Calculated properties

- gas-phase reaction HfCl4 + Si(OH)(OSiH3)3 → Hf(OH)Cl3 + SiCl(OSiH3)3, second reactant: a molecular model of a lone silanol; surface modeled: silica: PW6B95-D3(BJ)//ωB97X-D3(BJ) (remark: not checked against measurements) reaction enthalpy at 298 K 25.1 kJ/mol
- the gas-phase reaction GaH2(NHtBu) → GaH + tBuNH2: CCSD(T)//PBE0-D3(BJ) (remark: not checked against measurements) reaction enthalpy at 298 K 113.2 kJ/mol
- gas-phase reaction ZnMe(NHiPr) → ZnMe(NH2) + propene: PBE0-D3(BJ) (remark: not checked against measurements) reaction enthalpy at 298 K 72.5 kJ/mol, reaction entropy at 298 K and 1 bar 165 J/(mol K)
- the gas-phase reaction BiH2(NEtMe) → BiH2(NHMe) + C2H4: ωB97M-V//PBE0-D3(BJ) (remark: not checked against measurements) reaction enthalpy at 298 K 78.9 kJ/mol, Gibbs energy of reaction at 298 K and 1 bar 31 kJ/mol, Gibbs energy of reaction at 500 K and 1 bar -3 kJ/mol, Gibbs energy of reaction at 700 K and 1 bar -37 kJ/mol
- gas-phase reaction InEt3 + H2S → InEt2(SH) + C2H6: ωB97M(2)//PBE0-D3(BJ) (remark: not checked against measurements) reaction enthalpy at 298 K -138.7 kJ/mol
- the gas-phase reaction SiMe3(NEt2) + H2O → SiMe2(NEt2)(OH) + CH4: ωB97M-V//PBE0-D3(BJ) reaction enthalpy at 298 K -112.2 kJ/mol, Gibbs energy of reaction at 298 K and 1 bar -109 kJ/mol, Gibbs energy of reaction at 500 K and 1 bar -106 kJ/mol, Gibbs energy of reaction at 700 K and 1 bar -103 kJ/mol
- gas-phase reaction BH2(NMe2) → BH3 + MeN=CH2: CCSD(T)//PBE0-D3(BJ) (remark: not checked against measurements) reaction enthalpy at 298 K 254.8 kJ/mol
- gas-phase reaction Bi(NEt2)3 → Bi(NHEt)(NEt2)2 + C2H4: r²SCAN-D4//PBE0-D3(BJ) (remark: not checked against measurements) reaction enthalpy at 298 K 78.5 kJ/mol
- gas-phase protolysis Co(acac)2 + HCl → Co(acac)Cl + Hacac, Hacac: acetylacetone (enol), acac: acetylacetonate: ωB97M-V//ωB97X-D3(BJ) (remark: this method missed its lab check on transition metals' reaction enthalpies) reaction enthalpy at 298 K 34.3 kJ/mol, Gibbs energy of reaction at 100 °C and 1 bar 14.9 kJ/mol, Gibbs energy of reaction at 200 °C and 1 bar 9.4 kJ/mol, Gibbs energy of reaction at 300 °C and 1 bar 4.2 kJ/mol, Gibbs energy of reaction at 400 °C and 1 bar -1.0 kJ/mol
- gas-phase reaction ZrCl3(NiPr2) → ZrCl3(NHiPr) + propene: r²SCAN-D4//PBE0-D3(BJ) (remark: not checked against measurements) reaction enthalpy at 298 K 80.0 kJ/mol
- vapor-phase exchange reaction of WF6 with SiH3N(CH3)2 yielding W(N(CH3)2)F5 and SiH3F: PW6B95-D3(BJ)//ωB97X-D3(BJ) (remark: not checked against measurements) reaction enthalpy at 298 K -68.2 kJ/mol
- gas-phase reaction Si(CH3)2(N(CH3)2)2 + cyclo[NHSiH2NHSiH2] → Si(CH3)2(N(CH3)2)(NHSiH2NHSiH2N(CH3)2), second reactant: a molecular model of a silazane ring of two Si; surface modeled: silicon nitride: ωB97M-V//ωB97X-D3(BJ) (remark: not checked against measurements; a structure keeps a stray imaginary mode) reaction enthalpy at 298 K -115.7 kJ/mol, Gibbs energy of reaction at 100 °C and 1 bar -51.6 kJ/mol, Gibbs energy of reaction at 200 °C and 1 bar -33.8 kJ/mol, Gibbs energy of reaction at 300 °C and 1 bar -16.0 kJ/mol, Gibbs energy of reaction at 400 °C and 1 bar 1.7 kJ/mol
- protonolysis reaction SiHCl3(g) + N2H4(g) → SiHCl2NHNH2(g) + HCl(g): PW6B95-D3(BJ)//ωB97X-D3(BJ) reaction enthalpy at 298 K 20.5 kJ/mol
- gas-phase reaction Hf(NHiPr)(NMe2)3 → HfH(NMe2)3 + HN=CMe2: PBE0-D3(BJ) (remark: not checked against measurements) reaction enthalpy at 298 K 179.5 kJ/mol, reaction entropy at 298 K and 1 bar 177 J/(mol K)
- the gas-phase reaction IrF5 + H2 → IrHF4 + HF: CCSD(T)//PBE0-D3(BJ) (remark: not checked against measurements; spin-orbit coupling is treated only roughly; a ground state's spin is unsure) reaction enthalpy at 298 K -179.6 kJ/mol
- the gas-phase reaction Si(CH3)3(N(C(CH3)(NCH(CH3)2))(CH(CH3)2)) → Si(CH3)3(NHCH(CH3)2) + CH3CH(CH3)NCCH2: ωB97M-V//PBE0-D3(BJ) (remark: not checked against measurements) reaction enthalpy at 298 K 119.8 kJ/mol
- gas-phase reaction BH2I → BHI + H: RPBE//PBE0-D3(BJ) (remark: not checked against measurements) reaction enthalpy at 298 K 404.2 kJ/mol
- gas-phase reaction SiI3OCH3 → SiHI3 + HCHO: r²SCAN-D4//PBE0-D3(BJ) (remark: not checked against measurements) reaction enthalpy at 298 K 197.8 kJ/mol
- gas-phase reaction SiMe2(NMe2)2 + H2O → SiMe2(NMe2)(OH) + HNMe2: PBE0-D3(BJ) (remark: not checked against measurements) reaction enthalpy at 298 K -39.4 kJ/mol, reaction entropy at 298 K and 1 bar 30 J/(mol K)
- gas-phase reaction CH3C(CH2)NH2 → CH2CCH2 + NH3: RPBE//PBE0-D3(BJ) (remark: not checked against measurements) reaction enthalpy at 298 K 101.6 kJ/mol
- gas-phase reaction Ti(OMe)3(OiPr) → Ti(OH)(OMe)3 + propene: r²SCAN-D4//PBE0-D3(BJ) (remark: not checked against measurements) reaction enthalpy at 298 K 75.7 kJ/mol
- gas-phase reaction MoO2 → MoO + O: ωB97M-V//PBE0-D3(BJ) (remark: not checked against measurements) reaction enthalpy at 298 K 614.0 kJ/mol
- gas-phase reaction HN(CH3)2 → CH3NH + CH3: optB88-vdW//PBE0-D3(BJ) reaction enthalpy at 298 K 326.8 kJ/mol
- gas-phase reaction Nb((CH3)3CN)(N(CH3)2)3 → Nb((CH3)3CN)(N(CH3)2)2 + N(CH3)2: RPBE//PBE0-D3(BJ) (remark: not checked against measurements) reaction enthalpy at 298 K 283.5 kJ/mol